Calculated properties

With PET-OMat-S (machine-learned potential), we obtain for YAgAl (Pnma) a Debye temperature from elastic constants of 279.3 K.
Calculations on the calcium lanthanum selenide CaLaSe<sub>2</sub> (P4/mmm) with PBEsol+SOC yield a Debye temperature from elastic constants of 291.4 K.
Calculations on ordered Mg<sub>0.5</sub>Zn<sub>0.5</sub>LaGe (Immm) with DFT-PBEsol yield a Debye temperature from elastic constants of 293.3 K.
Calculations on hexagonal NiSe (P63/mmc) with SOGGA yield a Debye temperature from elastic constants of 284.8 K.
With DFT (r2SCAN), we obtain for ordered In<sub>0.75</sub>Ga<sub>0.25</sub>As<sub>0.75</sub>Sb<sub>0.25</sub> (Amm2) a Debye temperature from elastic constants of 249.8 K.
Calculations on B1 SrO with DFT (r2SCAN) yield a Debye temperature from elastic constants of 442.9 K. When it is measured, the Debye temperature is 437.8 K (rock salt, 298 K, from elastic constants, Hill average of single-crystal elastic constants, ultrasonic pulse).
Calculations on La4Y2Ge3Se3 (Cm) with PET-OMAD-S (machine-learned potential) yield a Debye temperature from elastic constants of 212.6 K.
With DFT-PBEsol, we obtain for BaBi<sub>2</sub> intermetallic (P2<sub>1</sub>/m) a Debye temperature from elastic constants of 146.5 K.